{"compound": "Ge(100)-(2×1) with one OH and one H coadsorbed on each dimer in a non-alternating arrangement along the row", "system": "surface Ge atom (bonded to H and 2 Ge, and to F of the adsorbate; 1.6 Å below the adsorbate-free surface's top heavy atom) beside reacted F2 (split into 2 × F (on Ge)), 0.78 nm⁻² coverage", "method": "r²SCAN on r²SCAN+rVV10 geometries", "remark": "other products may be lower", "initial-state Bader charge of Ge (no core hole) [e]": 0.92, "Bader atomic charge q(Ge) in the core-hole final state, hole charge counted [e]": 0.79}
{"compound": "hexagonal TiB₂", "space_group": "P6/mmm", "system": "Geᵢ diffusion", "method": "r2SCAN meta-GGA", "net Bader charge of the Ge atom in the transition state [e]": -0.14, "magnetic moment of Ge at the transition state [μ_B]": 0, "defect relaxation volume in the saddle-point configuration [Å³]": 22.6, "closest Ge-B contact in the saddle-point configuration [Å]": 1.96, "closest Ge-Ti contact in the saddle-point configuration [Å]": 2.08}
{"compound": "beta-Si₃N₄", "space_group": "P6₃/m", "system": "Ge incorporated on the Si sublattice neighboring Ti incorporated on the Si sublattice, charge 0, atom: Ge with 4 N at 1.82 to 1.83 Å, part of the defect", "method": "r2SCAN meta-GGA", "ground-state partial charge on germanium from Bader analysis [e]": 2.19}
{"compound": "orthorhombic IrSi", "space_group": "Pnma", "system": "one extra Ge atom, having replaced one Si by kick-out, that Si pushed off its site", "method": "r2SCAN meta-GGA", "Ge Bader charge [e]": 0.46, "Ge site moment, m(Ge) [μ_B]": 0, "defect relaxation volume [Å³]": 17.2, "shortest germanium-iridium distance [Å]": 2.41, "shortest germanium-silicon distance [Å]": 2.42}